{"formula": "ZrCdSi2O7", "sg": "C2", "case": "-1.5% uniaxial strain along [100]", "xc": "GW (G0W0 from HSE06)", "calculated smallest direct gap [eV]": 6.582}
{"formula": "Al2AgLiSe4", "sg": "I-42m", "xc": "r2SCAN meta-GGA", "calculated smallest direct gap [eV]": 2.109}
{"formula": "PdS2Br6", "sg": "P-1", "case": "at 8 GPa", "xc": "DFT-LDA", "calculated smallest direct gap [eV]": 0.643}
{"formula": "BaNiCl6", "sg": "R-3m", "case": "at 2 GPa", "xc": "BEEF-vdW", "remark": "doubtful: the gap is so narrow that the bands may be crossed or inverted", "calculated smallest direct gap [eV]": 0.022}